r2SCAN run on Y2B5 (C2/c) finished: NN B–B separation = 1.64 angstrom, NN Y–B separation = 2.59 angstrom
r2SCAN run on ScTi2GaN (P4/mmm) finished: NN Ti–N separation = 2.05 angstrom, NN Sc–N separation = 2.18 angstrom, NN Sc–Ga separation = 2.90 angstrom
r²SCAN+rVV10 run on CsU2S4 (P2/m) finished: NN U–S separation = 2.74 angstrom, NN Cs–S separation = 3.55 angstrom
r²SCAN+rVV10 run on palladium ditelluride (Cmce) finished: NN Pd–Te separation = 2.67 angstrom